DFT results

According to GGA-PBEsol, CdHg11S12 [Pm, #6] has an energy of mixing from CdS and HgS in the R3m structure of 0.826 meV/atom.